We ran r2SCAN meta-GGA on an O atom (bonded to 1 In and 2 Ga; 2.30 Å from the defect) at an O vacancy holding two H (charge 0; as two H on metals; the missing O was bonded to 3 In and 1 Ga; nearest metals Ga at 1.7 Å, In at 2.1 Å, In at 2.3 Å, In at 2.6 Å and Zn at 3.4 Å) in a-InGaZnO4 (remark: not checked against measurements; a learned potential made the glass; with the core hole its sign may differ) and found that its initial-state contribution to the O 1s binding energy shift from the average over O atoms in the defect-free film is 0.58 eV and its O 1s binding energy shift in the initial-state approximation, relative to the same atom without the defect is 0.15 eV.

When an O atom (bonded to 2 In and 1 Ga; 3.92 Å from the defect) at interstitial H (charge -1; as H on metal; nearest metals In at 1.9 Å, In at 1.9 Å, Zn at 3.0 Å, Ga at 3.3 Å and In at 3.4 Å) in a-In–Ga–Zn–O with cation ratio In:Ga:Zn = 2:2:1 is calculated with r2SCAN meta-GGA (remark: not checked against measurements; a learned potential made the glass; usually not the lowest form at this charge; without the cell's charged background, about 0.2 eV higher per unit of positive charge; with the core hole its sign may differ), the initial-state contribution to the O 1s binding energy shift from the average over O atoms in the defect-free film is 0.45 eV and the O 1s binding energy shift in the initial-state approximation, relative to the same atom without the defect is -0.07 eV.

When an O atom (bonded to 3 In and 1 Zn; 3.98 Å from the defect) at an O vacancy holding two H (charge 0; as two H on metals; the missing O was bonded to 1 In, 1 Ga and 2 Zn; nearest metals Zn at 1.7 Å, Ga at 1.9 Å, Zn at 2.3 Å, In at 2.4 Å and Zn at 3.5 Å) in amorphous In-Ga-Zn oxide (In:Ga:Zn = 1:3:2) is calculated with r2SCAN meta-GGA (remark: not checked against measurements; a learned potential made the glass; with the core hole its sign may differ), the initial-state contribution to the O 1s binding energy shift from the average over O atoms in the defect-free film is 0.14 eV and the O 1s binding energy shift in the initial-state approximation, relative to the same atom without the defect is 0.04 eV.

We ran r2SCAN meta-GGA on an O atom (bonded to 2 In and 2 Zn; 3.19 Å from the defect) at interstitial H (charge -1; as a hydroxyl; nearest metals In at 2.4 Å, Zn at 2.5 Å, Zn at 2.6 Å, Zn at 2.8 Å and Zn at 2.9 Å) in amorphous In-Zn-O with In:Zn = 1:3 (remark: not checked against measurements; a learned potential made the glass; it may ionize in a larger cell; metals trap two of the electrons, and in HSE06 such forms are almost never as stable as charge +1; includes a lasting rearrangement of the glass; without the cell's charged background, about 0.2 eV higher per unit of positive charge; with the core hole its sign may differ) and found that its initial-state contribution to the O 1s binding energy shift from the average over O atoms in the defect-free film is 0.24 eV and its O 1s binding energy shift in the initial-state approximation, relative to the same atom without the defect is -0.09 eV.

We ran r2SCAN meta-GGA on an O atom (of a hydroxyl; neighbours Zn at 2.13 Å (which has 5 O), In at 2.20 Å (6 O), In at 2.28 Å (5 O); H at 1.003 Å; 1.0 Å from the defect) at interstitial H (charge +1; as a hydroxyl; nearest metals Zn at 2.4 Å, In at 2.6 Å, Ga at 2.6 Å, In at 2.7 Å and In at 2.8 Å) in a-In–Ga–Zn–O with cation ratio In:Ga:Zn = 10:1:1 (remark: not checked against measurements; a learned potential made the glass; without the cell's charged background, about 0.2 eV higher per unit of positive charge; with the core hole its sign may differ) and found that its initial-state contribution to the O 1s binding energy shift from the average over O atoms in the defect-free film is 0.97 eV and its O 1s binding energy shift in the initial-state approximation, relative to the same atom without the defect is 1.11 eV.

We ran r2SCAN meta-GGA on an O atom (bonded to 3 In and 1 Zn; 3.88 Å from the defect) at interstitial H (charge -1; as a hydroxyl; nearest metals In at 2.4 Å, In at 2.5 Å, Ga at 2.9 Å, Ga at 2.9 Å and In at 3.1 Å) in a-In–Ga–Zn–O with cation ratio In:Ga:Zn = 4:2:3 (remark: not checked against measurements; a learned potential made the glass; it may ionize in a larger cell; metals trap two of the electrons, and in HSE06 such forms are almost never as stable as charge +1; includes a lasting rearrangement of the glass; without the cell's charged background, about 0.2 eV higher per unit of positive charge; with the core hole its sign may differ) and found that its initial-state contribution to the O 1s binding energy shift from the average over O atoms in the defect-free film is -0.21 eV and its O 1s binding energy shift in the initial-state approximation, relative to the same atom without the defect is 0.12 eV.

We ran r2SCAN meta-GGA on an O atom (bonded to 3 In; 3.95 Å from the defect) at interstitial H (charge +1; as a hydroxyl; nearest metals In at 2.6 Å, In at 2.7 Å, In at 2.8 Å, In at 2.9 Å and In at 3.1 Å) in a-In2O3 (remark: not checked against measurements; a learned potential made the glass; without the cell's charged background, about 0.2 eV higher per unit of positive charge; with the core hole its sign may differ) and found that its initial-state contribution to the O 1s binding energy shift from the average over O atoms in the defect-free film is -0.52 eV and its O 1s binding energy shift in the initial-state approximation, relative to the same atom without the defect is 0.07 eV.

When an O atom (bonded to 1 In, 1 Ga and 2 Zn; 3.81 Å from the defect) at an O vacancy (charge +2; the missing O was bonded to 1 In and 3 Zn; nearest metals In at 2.1 Å, Zn at 2.3 Å, Zn at 2.5 Å, Zn at 2.8 Å and Ga at 3.4 Å) in a-In–Ga–Zn–O with cation ratio In:Ga:Zn = 1:1:2 is calculated with r2SCAN meta-GGA (remark: not checked against measurements; a learned potential made the glass; without the cell's charged background, about 0.2 eV higher per unit of positive charge; with the core hole its sign may differ), the initial-state contribution to the O 1s binding energy shift from the average over O atoms in the defect-free film is 0.18 eV and the O 1s binding energy shift in the initial-state approximation, relative to the same atom without the defect is 0.01 eV.

When an O atom (bonded to 3 In; 3.59 Å from the defect) at an O vacancy holding two H (charge +2; as one H on metal and a hydroxyl; the missing O was bonded to 1 In and 2 Ga; nearest metals In at 1.8 Å, Ga at 1.8 Å, Ga at 2.7 Å, Ga at 2.9 Å and Ga at 3.5 Å) in amorphous In-Ga-O with In:Ga = 3:1 is calculated with r2SCAN meta-GGA (remark: not checked against measurements; a learned potential made the glass; without the cell's charged background, about 0.2 eV higher per unit of positive charge; with the core hole its sign may differ), the initial-state contribution to the O 1s binding energy shift from the average over O atoms in the defect-free film is -0.38 eV and the O 1s binding energy shift in the initial-state approximation, relative to the same atom without the defect is 0.14 eV.

When an O atom (bonded to 1 In and 2 Ga; 2.81 Å from the defect) at an O vacancy (charge +2; the missing O was bonded to 2 In and 1 Ga; nearest metals In at 2.1 Å, In at 2.4 Å, Ga at 2.6 Å, Ga at 3.6 Å and In at 3.7 Å) in amorphous In-Ga-O with In:Ga = 1:1 is calculated with r2SCAN meta-GGA (remark: not checked against measurements; a learned potential made the glass; includes a lasting rearrangement of the glass; without the cell's charged background, about 0.2 eV higher per unit of positive charge; with the core hole its sign may differ), the initial-state contribution to the O 1s binding energy shift from the average over O atoms in the defect-free film is 0.28 eV and the O 1s binding energy shift in the initial-state approximation, relative to the same atom without the defect is 0.03 eV.

When an O atom (bonded to 2 In and 2 Zn; 3.34 Å from the defect) at an O vacancy (charge 0; the missing O was bonded to 2 In and 2 Zn; nearest metals Zn at 1.6 Å, In at 2.0 Å, Zn at 2.1 Å, In at 2.3 Å and Zn at 3.4 Å) in amorphous In-Zn oxide (In:Zn = 1:1) is calculated with r2SCAN meta-GGA (remark: not checked against measurements; a learned potential made the glass; it may ionize in a larger cell; with the core hole its sign may differ), the initial-state contribution to the O 1s binding energy shift from the average over O atoms in the defect-free film is 0.29 eV and the O 1s binding energy shift in the initial-state approximation, relative to the same atom without the defect is -0.09 eV.

When an O atom (bonded to 2 Ga and 1 Zn; to 3 Ga without the defect; 2.91 Å from the defect) at an O vacancy holding one H (charge +1; as H on metal; the missing O was bonded to 3 Ga; nearest metals Ga at 1.8 Å, Ga at 2.0 Å, Ga at 2.0 Å, Zn at 3.2 Å and Ga at 3.4 Å) in amorphous Ga-Zn-O with Ga:Zn = 5:1 is calculated with r2SCAN meta-GGA (remark: not checked against measurements; a learned potential made the glass; includes a lasting rearrangement of the glass; without the cell's charged background, about 0.2 eV higher per unit of positive charge; with the core hole its sign may differ), the initial-state contribution to the O 1s binding energy shift from the average over O atoms in the defect-free film is -0.41 eV and the O 1s binding energy shift in the initial-state approximation, relative to the same atom without the defect is -0.03 eV.

When an O atom (bonded to 2 In and 1 Ga; 3.76 Å from the defect) at an O vacancy (charge +2; the missing O was bonded to 1 In and 2 Ga; nearest metals In at 1.8 Å, Ga at 2.1 Å, Ga at 2.9 Å, Zn at 3.2 Å and Ga at 3.3 Å) in a-In–Ga–Zn–O with cation ratio In:Ga:Zn = 1:2:1 is calculated with r2SCAN meta-GGA (remark: not checked against measurements; a learned potential made the glass; without the cell's charged background, about 0.2 eV higher per unit of positive charge; with the core hole its sign may differ), the initial-state contribution to the O 1s binding energy shift from the average over O atoms in the defect-free film is -0.11 eV and the O 1s binding energy shift in the initial-state approximation, relative to the same atom without the defect is -0.05 eV.

When an O atom (bonded to 4 In; 2.66 Å from the defect) at an O vacancy holding one H (charge -1; as H on metal; the missing O was bonded to 3 In; nearest metals In at 1.8 Å, In at 1.9 Å, In at 2.1 Å, Ga at 3.5 Å and In at 3.7 Å) in a-In–Ga–Zn–O with cation ratio In:Ga:Zn = 3:1:1 is calculated with r2SCAN meta-GGA (remark: not checked against measurements; a learned potential made the glass; it may ionize in a larger cell; metals trap two of the electrons, and in HSE06 such forms are almost never as stable as charge +1; without the cell's charged background, about 0.2 eV higher per unit of positive charge; with the core hole its sign may differ), the initial-state contribution to the O 1s binding energy shift from the average over O atoms in the defect-free film is 0.02 eV and the O 1s binding energy shift in the initial-state approximation, relative to the same atom without the defect is 0.05 eV.

We ran r2SCAN meta-GGA on an O atom (bonded to 4 Zn; 3.30 Å from the defect) at an O vacancy holding one H (charge -1; as H on metal; the missing O was bonded to 4 Zn; nearest metals Zn at 1.8 Å, Zn at 1.9 Å, Zn at 2.1 Å, Zn at 2.7 Å and Zn at 3.1 Å) in amorphous In-Zn-O with In:Zn = 1:5 (remark: not checked against measurements; a learned potential made the glass; it may ionize in a larger cell; metals trap two of the electrons, and in HSE06 such forms are almost never as stable as charge +1; without the cell's charged background, about 0.2 eV higher per unit of positive charge; with the core hole its sign may differ) and found that its initial-state contribution to the O 1s binding energy shift from the average over O atoms in the defect-free film is 0.22 eV and its O 1s binding energy shift in the initial-state approximation, relative to the same atom without the defect is -0.11 eV.

We ran PBEsol on r2SCAN geometries on the model's only O atom bonded to two Al in the amorphous Al2O3 in a stack of amorphous Al2O3 between W(110) electrodes (remark: atoms' shifts narrowly missed their lab check; one small model of the interface; the stack has a lower, rebuilt form; the shift's zero is unsure by a few tenths of an eV) and found that its initial-state O 1s binding-energy shift (relative to the mean line 3 to 5.5 Å from the metal in the amorphous Al2O3) is -0.55 eV.

When an O atom (bonded to 3 In and 1 Zn; 2.76 Å from the defect) at interstitial H (charge -1; as H on metal; nearest metals In at 1.8 Å, Ga at 2.6 Å, Zn at 2.7 Å, Zn at 2.7 Å and In at 2.7 Å) in a-In–Ga–Zn–O with cation ratio In:Ga:Zn = 2:1:1 is calculated with r2SCAN meta-GGA (remark: not checked against measurements; a learned potential made the glass; usually not the lowest form at this charge; includes a lasting rearrangement of the glass; without the cell's charged background, about 0.2 eV higher per unit of positive charge; with the core hole its sign may differ), the initial-state contribution to the O 1s binding energy shift from the average over O atoms in the defect-free film is -0.04 eV and the O 1s binding energy shift in the initial-state approximation, relative to the same atom without the defect is -0.34 eV.

When an O atom (bonded to 2 In and 1 Ga; 3.44 Å from the defect) at interstitial H (charge -1; as a hydroxyl; nearest metals Zn at 2.4 Å, Zn at 2.4 Å, Zn at 2.6 Å, In at 2.9 Å and In at 3.0 Å) in a-In–Ga–Zn–O with cation ratio In:Ga:Zn = 2:1:2 is calculated with r2SCAN meta-GGA (remark: not checked against measurements; a learned potential made the glass; it may ionize in a larger cell; metals trap two of the electrons, and in HSE06 such forms are almost never as stable as charge +1; includes a lasting rearrangement of the glass; without the cell's charged background, about 0.2 eV higher per unit of positive charge; with the core hole its sign may differ), the initial-state contribution to the O 1s binding energy shift from the average over O atoms in the defect-free film is -0.14 eV and the O 1s binding energy shift in the initial-state approximation, relative to the same atom without the defect is 0.31 eV.

We ran r2SCAN meta-GGA on an O atom (bonded to 1 In, 1 Ga and 1 Zn; 2.84 Å from the defect) at an O vacancy (charge +2; the missing O was bonded to 1 In, 1 Ga and 2 Zn; nearest metals In at 2.3 Å, Zn at 2.4 Å, Zn at 2.5 Å, Ga at 3.1 Å and Zn at 3.2 Å) in amorphous In-Ga-Zn oxide (In:Ga:Zn = 4:1:1) (remark: not checked against measurements; a learned potential made the glass; includes a lasting rearrangement of the glass; without the cell's charged background, about 0.2 eV higher per unit of positive charge; with the core hole its sign may differ) and found that its initial-state contribution to the O 1s binding energy shift from the average over O atoms in the defect-free film is -0.18 eV and its O 1s binding energy shift in the initial-state approximation, relative to the same atom without the defect is -0.33 eV.

When an O atom (bonded to 2 In and 1 Ga; 2.73 Å from the defect) at interstitial H (charge -1; as H on metal; nearest metals Ga at 1.5 Å, Ga at 2.1 Å, In at 2.8 Å, Ga at 2.8 Å and In at 2.9 Å) in amorphous In-Ga oxide (In:Ga = 1:2) is calculated with r2SCAN meta-GGA (remark: not checked against measurements; a learned potential made the glass; usually not the lowest form at this charge; without the cell's charged background, about 0.2 eV higher per unit of positive charge; with the core hole its sign may differ), the initial-state contribution to the O 1s binding energy shift from the average over O atoms in the defect-free film is 0.12 eV and the O 1s binding energy shift in the initial-state approximation, relative to the same atom without the defect is 0.04 eV.

We ran r2SCAN meta-GGA on an O atom (bonded to 1 In and 3 Zn; 3.47 Å from the defect) at an O vacancy holding one H (charge -1; as H on metal; the missing O was bonded to 1 In and 3 Zn; nearest metals Ga at 1.5 Å, In at 1.8 Å, Zn at 2.5 Å, Zn at 2.6 Å and Zn at 3.3 Å) in a-In–Ga–Zn–O with cation ratio In:Ga:Zn = 1:1:4 (remark: not checked against measurements; a learned potential made the glass; metals trap two of the electrons, and in HSE06 such forms are almost never as stable as charge +1; without the cell's charged background, about 0.2 eV higher per unit of positive charge; with the core hole its sign may differ) and found that its initial-state contribution to the O 1s binding energy shift from the average over O atoms in the defect-free film is -0.11 eV and its O 1s binding energy shift in the initial-state approximation, relative to the same atom without the defect is 0.10 eV.